3C-SiC (space group F-43m), Ti on C's site, charge +2, Ti relaxed off the site, like an interstitial beside a vacancy, no free-carrier scattering, 1e20 defects/cm³ by r2SCAN + T-matrix and Boltzmann transport (remark: this method missed its lab check on dopants that give free carriers) → mode-averaged phonon scattering rate at 2 THz due solely to defect-induced mass disorder 0.12 ns⁻¹, mode-averaged phonon scattering rate at 3 THz due solely to defect-induced mass disorder 0.69 ns⁻¹, mode-averaged phonon scattering rate at 4 THz due solely to defect-induced mass disorder 2.8 ns⁻¹, mode-averaged phonon scattering rate at 6 THz due solely to defect-induced mass disorder 31 ns⁻¹, mode-averaged phonon scattering rate at 8 THz due solely to defect-induced mass disorder 100 ns⁻¹, mode-averaged phonon scattering rate at 12 THz due solely to defect-induced mass disorder 38 ns⁻¹